Calculated properties

At the RPBE level, F diffusion along the Σ9 (114)[1-10] symmetric tilt grain boundary in bcc W (remark: the same calculation in r2SCAN missed its lab check) shows a migration barrier of the interstitial F (along [1-10]) of 0.88 eV and a migration barrier of the interstitial F (along [22-1]) of 3.72 eV.
According to HSE06 hybrid DFT, the F-Sc pair (F_O–Sc_Hf) in monoclinic HfO2 (most stable configuration of each charge state) (remark: the supercell may bias an open shell's anisotropy; not checked against measurements) has a change in formation energy at a hydrostatic volume change of -1.5% (charge +1, Fermi level at the valence band top) of 3 meV, a change in formation energy at a hydrostatic volume change of +1.5% (charge +1, Fermi level at the valence band top) of -20 meV, a change in formation energy at -2% biaxial strain in the (001) plane (charge +1, Fermi level at the valence band top) of -40 meV, a change in formation energy at +2% biaxial strain in the (001) plane (charge +1, Fermi level at the valence band top) of -51 meV, a change in formation energy at -1% strain under uniaxial stress along [100] (charge +1, Fermi level at the valence band top) of -7 meV and a change in formation energy at +1% strain under uniaxial stress along [100] (charge +1, Fermi level at the valence band top) of -4 meV.
At the r2SCAN meta-GGA level, substitutional Ti on Ru sites at the RuAl(110)/TiN(111) interface (N-terminated TiN) (solute on an Ru site 0.8 Å from the interface, one per 1.64 nm², 13:21 cell match, 11.3° rotation, TiN strain 1.7% and -1.2%) (remark: not checked against measurements; an idealized interface, with no sites tried inside the TiN) shows a segregation energy from a substitutional site in bulk RuAl (negative if bound) of -1.76 eV.
According to r2SCAN on HSE06 geometries, Li on Mg's site next to N on O's site in MgO [Fm-3m] (charge +1, spin 1/2, about C1 symmetry, nucleus: O with 6 Mg at 2.09 to 2.16 Å, 2.77 Å from the atom with the most spin) (remark: this charge is never the stable one; in a test radical the isotropic part was over 25% off the all-electron value) has an isotropic ¹⁷O hyperfine coupling a of -3.43 MHz and an axial ¹⁷O hyperfine coupling b (A∥ = a + 2b) of -3.95 MHz.